Computed values

Compound, Space group, Functional, HSE06 mean hole effective mass mh* [m_0]
Sr4Bi2O, I4mm, "HSE06 with spin-orbit coupling where it matters, averaged at 300 K, over all directions", 0.26